Computed values

Q: What does DFT-HSE06 give for antisite Sb on the Ga sublattice (SbGa) in AlGaSb2 (P-4m2) (remark: further charges may be stable)?
A: The ZPL energy for hole capture by the 0 charge state is 0.71 eV, the reorganisation energy λ for hole capture by a centre of charge 0 is 0.11 eV, the average phonon energy ⟨ħω⟩ for hole trapping at a defect of charge 0 is 23 meV, the emission maximum assuming radiative hole capture by a center of charge 0 is 0.60 eV and the emission linewidth at 300 K for hole capture by the 0 charge state is 0.18 eV.